First-principles data

compound  space group  case  theory  remark  b(⁹¹Zr) (axial hf coupling, A∥ = a + 2b) [MHz]
monoclinic zirconia  No. 14  O interstitial adjacent to Ge replacing Zr, charge +1, spin 1/2, about C1 symmetry, nucleus: Zr with 8 O at 2.05 to 2.84 Å, 2.84 Å from the atom with the most spin  HSE06  the isotropic part lacks core polarization  0.19
ZrSiO₄ (zirconium silicate)  No. 141  P replacing Si adjacent to F replacing O, charge +1, spin 1/2, about Cs symmetry, nucleus: Zr with 7 O at 2.11 to 2.27 Å and 1 F at 2.23 Å, 3.53 Å from the atom with the most spin  DD-PBE0 on HSE06 geometries  this charge is never the stable one; the isotropic part lacks core polarization  -1.94
HfZrO4  Pc  N on O's site next to Ta on Hf's site, polar orthorhombic phase, Hf and Zr in alternate (001) planes, charge -1, spin 1/2, on the O site with 2 Hf and 2 Zr at a mean 2.19 Å, about C1 symmetry, nucleus: Zr with 7 O at 2.04 to 2.25 Å, 3.46 Å from the atom with the most spin  DD-PBE0 on HSE06 geometries  hardly checked against measurements for such a metal; the isotropic part lacks core polarization  0.58